Computed values

[GGA-PBE] Br2SeSi [No. 12]: mean density of states in a window of roughly ±0.2 eV centred on E_F = 0.252 states/eV per atom
[PBE+D3(BJ)] HfSSe [No. 10], uniaxially strained by +1% along [001], zero transverse strain: lowest ω_opt(Γ) (< 0 if imaginary) = 56.82 cm⁻¹
[GGA-PBEsol] C3GeNb3Sn [No. 25], keeping the GePb3C3Sn lattice: mean density of states in a window of roughly ±0.2 eV centred on E_F = 0.506 states/eV per atom
[GGA-PBEsol] Mg2Zn3O5 [Imm2], -3% biaxial strain in the (010) plane: hole effective mass m_h* harmonically averaged over directions = 1.280 m₀, strain energy = 14.57 meV per atom, mean in-plane stress (negative in compression) = -6.222 GPa
[PBE+D3(BJ)] WMoSeTe3 [P3m1]: atomic volume = 23.0 Å³ per atom
[vdW-DF-cx] Bi2FeO6Ru [No. 146], (0001) biaxial strain, ε = +3%: net spin moment = 0.37 μB/atom
[LDA] CdO4Sn3 [No. 8] (remark: doubtful: it relaxed to a cell whose proportions differ from the given one's by over 8%; without LO-TO splitting): highest phonon wavenumber at q = 0 (without LO–TO splitting) = 552 cm⁻¹
[PBE0] FeH6MgPb [No. 216]: computed smallest direct gap = 3.221 eV
[GGA-PBE] pyrargyrite (silver orthothioantimonite): m_e* = 0.43 m₀
[PET-OMat-S+D3(BJ) (machine-learned potential)] Ga4SSeTe2 [No. 156]: bulk modulus B = 28 GPa
[MACE-MPA-0 (machine-learned potential)] BiNaO6Ru2 [No. 99]: atomic volume = 12.8 Å³ per atom
[GGA-PBEsol] anatase titanium(IV) oxide, (110) biaxial strain, ε = -3%: m_e* = 0.54 m₀; vs measured: unstrained TiO2 (anatase, I41/amd): electron mass = 1 m_e (smallest effective mass, slightly oxygen-deficient)
[GFN1-xTB (tight binding)] VSi5C6 [P-4m2]: atomic volume = 11.2 Å³ per atom
[GGA-PBEsol] CdHgSe2 [No. 160]: atomic volume = 28.6 Å³ per atom
[r²SCAN] B2Fe3Ni [No. 63], (001) biaxial strain, ε = +2%: first-shell Fe bond distance (max.) = 2.789 Å, strain perpendicular to the (001) plane = -1.779 %
[GFN1-xTB (tight binding)] CuAu-I AlAs2Ga, (001) biaxial strain, ε = -1%: atomic volume = 22.6 Å³ per atom
[GGA-PBEsol] Se3Y4 [No. 166]: ρ = 5.654 g/cm^3, mean nearest-neighbor separation = 2.823 Å, lattice parameter a = 3.931 Å, c-axis lattice parameter = 39.00 Å, ⟨d_NN⟩ (Y site, 6-fold coordination) = 3.029 Å
[PET-OMAD-S (machine-learned potential)] GeN8Si5 [No. 6]: heat of formation = -1.07 eV/atom
[LAK] breithauptite (nickel monoantimonide) [No. 194], uniaxial [0001] strain of -1%: mean density of states in a window of roughly ±0.2 eV centred on E_F = 0.473 states/eV per atom, average v_F = 6.326 10⁵ m/s, strain energy = 0.676 meV per atom, applied uniaxial stress (σ > 0 for tension) = -1.229 GPa
[GGA-PBE] MoO9W2 [No. 123], 1.5 GPa: (V − V_0)/V_0 = -0.658 %
[B3LYP] β-dimagnesium silicide: computed smallest direct gap = 3.047 eV; vs measured: smallest direct gap = 2.27 eV (antifluorite, E0 transition at k = 0, tentative assignment, electroreflectance)
[PET-OMat-S (machine-learned potential)] CoCu3 [Cmmm], -1.5% biaxial strain in the (001) plane: strain energy = 4.728 meV per atom, mean in-plane stress (negative in compression) = -4.426 GPa
[GGA-PBE] In2SeS, sheet (remark: doubtful): ionization energy = 5.64 eV
[PET-OMat-S (machine-learned potential)] W3Mo2N5 [Amm2], +1.6% biaxial strain in the (100) plane: atomic volume = 10.5 Å³ per atom